Simulation summary

Bi3Sb9Se10Cl2Te6 in P1, middle pair by MACE-MPA-0+D3(BJ) (machine-learned potential) => pair interaction energy E_int (negative values indicate attraction) 0.087 eV
Mn3Al9Ga in Cc, dopants on mutually distant sites by r²SCAN+rVV10 (remark: doubtful: it includes the strain energy of another functional's geometry) => pair interaction energy E_int (negative values indicate attraction) 0.008 eV
Ba3AlSb2SO8 in P-1, closely spaced impurity pair by PET-MAD-S 1.6 (machine-learned potential) (remark: doubtful: the cells may differ in a second way, such as a distortion that only some of them made, so their differences needn't come from the stated change) => pair interaction energy E_int (negative values indicate attraction) -1.045 eV
Pt9Ge5As in Pm, closely spaced impurity pair by DFT-HSE06 (remark: doubtful: it includes the strain energy of another functional's geometry) => pair interaction energy E_int (negative values indicate attraction) 0.027 eV
Y2Sc2CdIn11 in Cm, closely spaced impurity pair by DFT-r2SCAN (remark: doubtful: the reference from which the result counts may be unsound) => pair interaction energy E_int (negative values indicate attraction) -0.098 eV
BeAl6P2As5 in C2, closely spaced impurity pair by r²SCAN+D3(BJ) (remark: doubtful: it includes the strain energy of another functional's geometry) => pair interaction energy E_int (negative values indicate attraction) 0.042 eV
Mg2Zn5CdSe8 in P-42m, pair arrangement: intermediate by r²SCAN+D4 => pair interaction energy E_int (negative values indicate attraction) -0.044 eV
Co7PdMn4Ga4 in Amm2, pair arrangement: intermediate by PET-OMat-S (machine-learned potential) => pair interaction energy E_int (negative values indicate attraction) -0.054 eV
Cd9Al2Zn13O24 in P3, far pair by DFT-HSE06 (remark: doubtful: it includes the strain energy of another functional's geometry) => pair interaction energy E_int (negative values indicate attraction) 0.981 eV
Sn2Bi10Se9O12 in Amm2, pair arrangement: intermediate by DFT-r2SCAN (remark: doubtful: the cells may differ in a second way, such as a distortion that only some of them made, so their differences needn't come from the stated change) => pair interaction energy E_int (negative values indicate attraction) 0.093 eV
Ti9Sc2Al25 in Cm, close pair by HSE12s (remark: doubtful: it includes the strain energy of another functional's geometry) => pair interaction energy E_int (negative values indicate attraction) 0.614 eV
B24C5As in P1, closely spaced impurity pair by DFT-r2SCAN (remark: doubtful: the reference from which the result counts may be unsound) => pair interaction energy E_int (negative values indicate attraction) 0.478 eV